First-principles data

Within PET-MAD-S 1.6 (machine-learned potential), Zr2MoPd (#123) (at the lattice parameters of Ta2MoPd) is found to have a lowest ω_opt(Γ) (< 0 if imaginary) of 121.9 cm-1.

Within DFT (r2SCAN), Hf2Zr4B3C (#5) is found to have a density of states within about 0.2 eV of the Fermi energy of 0.505 states/eV per atom.